Within Boltzmann equation in r2SCAN+rVV10, SnIn₅Sb₃Te (space group P1, #1) is found to have a share of the lattice thermal conductivity that is tunnelling between modes at 300 K by the Boltzmann equation in r2SCAN of 1.87 % and a mean width of the phonons, as a share of their frequency, in r2SCAN with dispersion forces at 300 K of 1.4 %.

BaTe₃ (space group P4̄2₁m, #113) was studied in Boltzmann equation in r2SCAN, where its share of the lattice thermal conductivity that is tunnelling between modes at 300 K by the Boltzmann equation in r2SCAN equals 13.26 %, its ratio of the lattice thermal conductivity in r2SCAN at 300 K in the best direction to that in the worst equals 1.17, its lattice thermal conductivity in r2SCAN at 300 K in the worst direction equals 0.59 W/(m K), its mean width of the phonons, as a share of their frequency, in r2SCAN at 300 K equals 3.6 % and its mean lattice thermal conductivity at 300 K by the Boltzmann equation in r2SCAN equals 0.62 W/(m K).

Within Boltzmann equation in r2SCAN+rVV10, ZnBe2Te3 (space group Cc) is found to have a share of the lattice thermal conductivity that is tunnelling between modes at 300 K by the Boltzmann equation in r2SCAN of 0.55 %, a ratio of the lattice thermal conductivity in r2SCAN with dispersion forces at 300 K in the best direction to that in the worst of 1.17, a lattice thermal conductivity in r2SCAN with dispersion forces at 300 K in the worst direction of 16.7 W/(m K), a mean width of the phonons, as a share of their frequency, in r2SCAN with dispersion forces at 300 K of 0.5 % and a mean lattice thermal conductivity at 300 K by the Boltzmann equation in r2SCAN of 18.23 W/(m K).

Within Boltzmann equation in r2SCAN, Nb₃N₂ (space group R3̄c, #167) is found to have a share of the lattice thermal conductivity that is tunnelling between modes at 300 K by the Boltzmann equation in r2SCAN of 0.18 % and a mean width of the phonons, as a share of their frequency, at 300 K by the Boltzmann equation in r2SCAN of 0.15 %.